Computed values

crystal; space group; system; functional; volume [Å³ per atom]
HfZr3N4; P-3m1; at 12 GPa; r²SCAN+rVV10; 11.4